## hydroxylated monoclinic HfO2(-111), with 2.3 terminal OH, 2.3 bridging OH and 2.3 H2O per nm², C atom (bonded to H and 2 O) of intact adsorbed HCOOH, coverage 0.76 per nm²
PBEsol ΔSCF on r²SCAN+rVV10 geometries results
remark: not checked against measurements; at best metastable, as a reacted form is lower; less sure, as electrons probably drifted into a level that the hole pulls down
C 1s XPS chemical shift with respect to C bound to H and 2 O in gas-phase HCOOH: -1.77 eV